Calculated properties

Within a collision-limit estimate on r²SCAN-D4//PBE0-D3(BJ), the gas-phase reaction ZnH(SiH3) → ZnH + SiH3 (remark: not checked against measurements) is found to have a common logarithm of an upper bound on the high-pressure-limit rate constant in s⁻¹ at 200 °C of -12.5, a common logarithm of an upper bound on the high-pressure-limit rate constant in s⁻¹ at 300 °C of -7.3 and a common logarithm of an upper bound on the high-pressure-limit rate constant in s⁻¹ at 400 °C of -3.7.
An N atom (in C7H11NZr; bonded to 2 C and Zr; accepting an H bond from O) of the adsorbed product of the step O-Zr(C5H5)(NMe2)2* + H → O-Zr(C5H5)(NMe2)* + HNMe2 (earlier: ZrCp(NMe2)3 binds at O-H and loses NMe2 as HNMe2) on (101)-oriented α-cristobalite SiO2 with a single-silanol surface concentration of 4.9 × 10¹⁴ cm⁻² (coverage 0.61 per nm²) was studied in PBEsol ΔSCF on r²SCAN+rVV10 geometries (remark: not checked against measurements; the product may have lower forms), where its ΔEB(N 1s) vs. gas-phase CpZr[N(CH3)2]3 (N bonded to 2 C and Zr) equals 0.02 eV.
Within r²SCAN+rVV10//PBE0-D3(BJ), the gas-phase reaction Al(CH2CHCH2)I2 → Al(CH2CHCH2)I + I (remark: not checked against measurements) is found to have a reaction enthalpy at 298 K of 301.9 kJ/mol.
Within r²SCAN+rVV10, monoclinic (P21/c) Hf0.25Zr0.75O2 with uncompensated vacancies on 4.69% of the O sites (stress-free, one quasi-random Zr24Hf8O61 cell) (remark: not checked against measurements) is found to have a theoretical energy band gap (counting any defect levels) of 1.01 eV.
Within r²SCAN, a Pt vacancy in diplatinum silicide [I4/mmm] is found to have a ΔV_rel, 96-site supercell of -5.8 Å^3.
Ni migration by the vacancy mechanism in Ta4N3 [I4/mmm] (an ordered alloy, on Ta's site, paired with a vacancy of Ta) was studied in RPBE on r²SCAN geometries (remark: not checked against measurements), where its impurity–vacancy binding energy (positive if attractive) equals 0.40 eV.
A Bi dopant on a Hf site in o-hafnia [Pca2_1] (with the pure elements as reservoirs) was studied in rev-vdW-DF2 with HSE06 band edges (remark: not checked against measurements), where its midgap formation energy equals 7.48 eV and its most stable charge state with the Fermi level at midgap equals -1 e.
Within PBEsol (partly with r²SCAN force constants) + T-matrix and Boltzmann transport, a Fe dopant on a Zn site in indium gallium zinc oxide [R3m] (ordered model, charge +1, 5 unpaired electrons, no free-carrier scattering, 1e20 defects/cm³, averaged over directions) (remark: the same calculation in r2SCAN missed its lab check on dopants that give free carriers; the defect's scattering is probably a little low; leaves out scattering by the defect's spin or reorientation; the real, disordered material conducts heat much less well) is found to have a 300 K lattice thermal conductivity with phonon MFPs boundary-limited to 20 nm of 5.24 W/mK, a 300 K lattice thermal conductivity with phonon MFPs boundary-limited to 100 nm of 9.32 W/mK and a 300 K lattice thermal conductivity with phonon MFPs boundary-limited to 1000 nm of 15.9 W/mK.
the gas-phase dissociative electron attachment e⁻ + AlH2(nBu) → AlH(nBu)⁻ + H was studied in B2GP-PLYP-D3(BJ)//ωB97X-D3(BJ) (remark: not checked against measurements), where its reaction threshold energy from thermochemistry at 0 K equals 2.66 eV.
The reaction [CH3O]* + Ru(PhEt)(Et-chd) → [CH3O]Ru(PhEt)* + Et-chd (Ru(PhEt)(Et-chd) = (1-ethyl-1,4-cyclohexadiene)(ethylbenzene)ruthenium) at a full inhibitor layer of trimethoxy(propyl)silane (bound by Si(nPr)(OMe)3 → SiC5H13O2* + CH3O*; 1.7 per nm²) on clean TiN(100) (1.78 nm² cell) was studied in r²SCAN+rVV10 (remark: not checked against measurements; a spectator ligand has slipped on or left its metal), where its reaction energy before product desorption, relative to the separated reactants equals -0.02 eV.
Within optB88-vdW//rev-vdW-DF2, Al(N(CH3)2)2I* → Al(N(CH3)2)2* + I* on the Al-terminated θ-CuAl2(001) surface (remark: the same calculation in rev-vdW-DF2 missed its lab check) is found to have a transition-state energy relative to the adsorbed reactant of 0.68 eV and a transition-state energy referenced to the vapour-phase reactant of -2.26 eV.
Within optB88-vdW//rev-vdW-DF2, the reaction Si3H8* → SiH3SiH2* + SiH3* on Si-terminated TiSi(210) (axes b < c < a) (remark: the same calculation in rev-vdW-DF2 missed its lab check; an adsorbate has partly split; it probably has a faster way to split) is found to have a transition-state energy relative to the adsorbed reactant of 0.35 eV.
An O atom (bonded to 3 In and 1 Zn at 2.10 to 2.34 Å) in amorphous In-Ga-Zn oxide (In:Ga:Zn = 4:1:1) (defect-free, quenched sample 4) was studied in LAK on r²SCAN geometries (remark: such values missed their lab check; a learned potential made the glass), where its oxygen-17 quadrupolar coupling C_Q equals -3.95 MHz.
An ordered monolayer of the amine C10H6F17N (R-NH2 → RNH2*, R = 1H,1H,2H,2H-perfluorodecyl) on bare monoclinic WO3(001) (1.84 molecules per nm², 1 per cell) was studied in rev-vdW-DF2 (remark: this kind of calculation missed its lab check; such changes were mostly too negative), where its work function change upon coating (vacuum level shift, no band bending) equals -0.51 eV.
erbium-doped Hf0.5Zr0.5O2 in the polar Pca2_1 phase, Er on 6.25% of cation sites with compensating V_O on 1.56% of O sites ((111) film at +2% biaxial strain, one quasi-random Hf15Zr15Er2O63 cell) was studied in GGA-PBEsol (remark: not checked against measurements), where its mean static dielectric constant at fixed strain equals 27.7, its out-of-plane static dielectric constant at fixed strain equals 26.1, its one third of the trace of the optical dielectric tensor equals 5.24, its static k value along the long a-axis at fixed strain equals 22.5, its static dielectric tensor component ε22 at constant strain equals 29.3 and its static dielectric constant along the polar c axis at fixed strain equals 31.3.
Within rev-vdW-DF2//r²SCAN+rVV10, the reaction La(OCH3)* + 2 F* → La vacancy + LaF2(OCH3)(g) at a top La atom (originally bonded to 9 F) on LaF3(0001) (1.33 nm² cell) (remark: not checked against measurements) is found to have an E_des(etch product) of 5.42 eV.